DFT results

formula; symmetry; system; method; remark; result
HfNbSn2S8; P3m1; Sb substituting for Sn (site 2 of 2), 1 in 6; rVV10; -; density of states within about 0.4 eV of the Fermi energy 0.272 states/eV per atom
GeNTi₃; Cmcm, orthorhombic; neutral vacancy on the N sublattice (V_N), 30 atoms/cell; DFT (PBEsol); -; density of states within about 0.4 eV of the Fermi energy 0.642 states/eV per atom
Al₃Cu₂Rh; P3̄m1, trigonal; neutral vacancy on the Al sublattice (V_Al) (8-fold site), 36 atoms/cell; HSE06 hybrid DFT; -; density of states within about 0.4 eV of the Fermi energy 0.207 states/eV per atom
L10 CoPt; P4/mmm; Ir substituting for Pt, 6.25% Ir; HSE06 hybrid DFT; -; "density of states within about 0.4 eV of the Fermi energy 0.305 states/eV per atom; spin polarization near EF -33.72 %; total spin magnetic moment of the cell 43.66 μ_B; maximum spin magnetic moment on a single atom 2.547 μ_B"
LaGa2Al2; I4/mmm; Ge substituting for Al, 5.56% Ge; r2SCAN meta-GGA; -; density of states within about 0.4 eV of the Fermi energy 0.416 states/eV per atom
CuGaPd₂Sc₄; R3̄m, rhombohedral; neutral Cu-on-Ga antisite defect (Cu_Ga), 32 atoms/cell; HSE06 hybrid DFT; -; density of states within about 0.4 eV of the Fermi energy 0.480 states/eV per atom
AlB2-type B₂Sc; P6/mmm, hexagonal; Mn incorporated on the Sc sublattice (Mn_Sc), 1 of 8 replaced; DFT (PBEsol); -; "density of states within about 0.4 eV of the Fermi energy 0.254 states/eV per atom; spin polarization near EF -3.14 %; maximum spin magnetic moment on a single atom 0.786 μ_B"
Al₄Fe₃Mn₄Ti₄V; P4̄3m, cubic; -; AM05; doubtful; "density of states within about 0.4 eV of the Fermi energy 1.124 states/eV per atom; spin polarization near EF -30.08 %; maximum spin magnetic moment on a single atom 2.352 μ_B"
Mn; Fm3̄m, cubic; substitutional Zn atom (Zn_Mn), 1 of 27 replaced; HSE06 hybrid DFT; -; density of states within about 0.4 eV of the Fermi energy 0.629 states/eV per atom
BaCaMg; I4mm, tetragonal; Zn incorporated on the Mg sublattice (Zn_Mg), 1 of 9 replaced; BEEF-vdW; -; density of states within about 0.4 eV of the Fermi energy 1.102 states/eV per atom
AlZn₃; P4/mmm, tetragonal; neutral vacancy on the Al sublattice (V_Al), 32 atoms/cell; BLYP; -; density of states within about 0.4 eV of the Fermi energy 0.282 states/eV per atom
Pt3Ge; I4/mcm; -; r²SCAN+SOC; -; density of states within about 0.4 eV of the Fermi energy 0.351 states/eV per atom
MnTe₄Ti; P3̄m1, trigonal; neutral vacancy on the Ti sublattice (V_Ti), 24 atoms/cell; rVV10; -; "density of states within about 0.4 eV of the Fermi energy 0.624 states/eV per atom; spin polarization near EF -8.61 %; total spin magnetic moment of the cell 11.46 μ_B; maximum spin magnetic moment on a single atom 3.129 μ_B"
Au₂PtY; I4̄m2, tetragonal; neutral Y-on-Au antisite defect (Y_Au) (site 2 of 2), 36 atoms/cell; DFT (PBEsol); -; density of states within about 0.4 eV of the Fermi energy 0.353 states/eV per atom
AlB2-type HfB2; P6/mmm; Mo substituting for Hf, 1 in 8; DFT (PBEsol); -; density of states within about 0.4 eV of the Fermi energy 0.165 states/eV per atom
CrSi₂Ti₅; P4̄m2, tetragonal; -; WC; -; density of states within about 0.4 eV of the Fermi energy 1.417 states/eV per atom